Calculated properties

Task: estimate the r2SCAN+rVV10 result for LiAg2SbS4 (I-4).
Answer: elastic shear modulus 12 GPa and Young's modulus 32 GPa

Task: estimate the r2SCAN+U result for ScIrV2O8 (Pnnm).
Answer: net magnetization 0.00 Bohr magnetons per atom

Q: What does DFT (r2SCAN) give for Zn7Ge(SH)8Cl8 (P1)?
A: The V/N is 20.9 Å³/atom.

Task: estimate the DFT (r2SCAN) result for a neutral platinum monovacancy (V_Pt) in ScPt7 (I4/mmm) (Pt-rich).
Answer: formation energy 1.15 eV

Q: What does DFT (r2SCAN) give for the (110) surface of HgAl4O7 (C2/c)?
A: The surface energy per unit area is 1.25 J/m2.

Q: What does r2SCAN+rVV10 give for the (111) surface of PtPbBi (F-43m)?
A: The surface energy per unit area is 0.65 J/m2.

Task: estimate the DFT (r2SCAN) result for Y3UGe3 (R3c) (remark: the magnetic order is undecided).
Answer: maximum local magnetic moment 2.48 μB, net magnetization 0.20 T and abs((N_↑ − N_↓)/(N_↑ + N_↓)) at EF 87 %

Q: What does r2SCAN+rVV10 give for EuBi6Ge5Te15 (P31m)?
A: The V/N is 31.9 Å³/atom.

Q: What does hybrid DFT (HSE06) give for K4CaUSi4O14 (P-4n2)?
A: The V/N is 15.4 Å³/atom.

Q: What does DFT (r2SCAN) give for copper niobate (CuNb2O6) (Pbcn)?
A: The D_calc is 5.64 g/cm3, the E_hull (compound itself excluded from the hull) is 6 meV atom⁻¹ and the E_coh is 6.17 eV per atom.
When CuNb2O6 (phase not stated) is measured, the density is 5.6 g/cm³.

Q: What does DFT-PBEsol give for LaTa2Ru3 (P4/mmm)?
A: The D_calc is 12.73 g/cm3, the E_hull (compound itself excluded from the hull) is 13 meV atom⁻¹ and the D(EF) is 0.69 per eV per atom.

Task: estimate the DFT (r2SCAN) result for BaWS4 (I4_1/acd).
Answer: net magnetization 0.00 Bohr magnetons per atom

Task: estimate the DFT-PBEsol result for Zr2Al5Ge (Cmmm).
Answer: calculated E_gap 0.00 eV

Q: What does r2SCANh give for WP2 (C2/m)?
A: The D_calc is 9.35 g/cm3 and the E_hull (compound itself excluded from the hull) is 24 meV atom⁻¹.
Experimentally, it has a density of 9.3 g/cm³ (α).

Task: estimate the r2SCAN+rVV10 result for NbNF (P4/mmm).
Answer: D_calc 5.78 g/cm3, E_hull (compound itself excluded from the hull) 41 meV atom⁻¹, E_coh 6.25 eV per atom and D(EF) 0.34 per eV per atom

Q: What does DFT (r2SCAN) give for Er8Os5Cu3 (P4/mmm)?
A: The D_calc is 13.37 g/cm3, the E_hull (compound itself excluded from the hull) is 33 meV atom⁻¹ and the D(EF) is 0.37 per eV per atom.